DFT results

1. Cu2HgSiTe3S in Cm: vdW-DF2 energy of formation -0.15 eV per atom
2. Li₃TiCo₈Si₄ in Pm3̄m, No. 221: GGA-PBEsol energy of formation -0.57 eV per atom
3. ThCr2Si2-type RbCo2Se2 in I4/mmm: PET-OMat-S (machine-learned potential) (remark: doubtful: it relaxed to a cell whose proportions differ from the given one's by over 8%) energy of formation -0.47 eV per atom
4. Ni₃Sb₂As₂ in P2₁/c, No. 14: PET-OMat-S (machine-learned potential) energy of formation -0.21 eV per atom
5. Cu₂InSn in Pmmn, No. 59: SevenNet-0 (machine-learned potential) energy of formation -0.01 eV per atom
6. RuAg₂S₂F₄ in C2/m, No. 12: rev-vdW-DF2 energy of formation -1.01 eV per atom
7. Cu₂Ge in P4/nmm, No. 129: HSE06 hybrid DFT (remark: doubtful: it includes the strain energy of another functional's geometry) energy of formation 0.07 eV per atom
8. HfNb₂Zr₃GeSi₂ in Amm2, No. 38: r2SCAN meta-GGA energy of formation -0.59 eV per atom
9. MgBeSn₂As₄ in I4̄, No. 82: PET-MAD-S 1.6 (machine-learned potential) energy of formation -0.31 eV per atom
10. ordered LaP₀.₂Sb₀.₈ in I4/mmm, No. 139: GGA-PBEsol energy of formation -1.28 eV per atom
11. Sr3Hf2O7 in Ccce: HSE06 hybrid DFT (remark: doubtful: it includes the strain energy of another functional's geometry) energy of formation -3.42 eV per atom
12. TaRhAl₂ in P4/mmm, No. 123: SOGGA (remark: doubtful: it includes the strain energy of another functional's geometry) energy of formation -0.64 eV per atom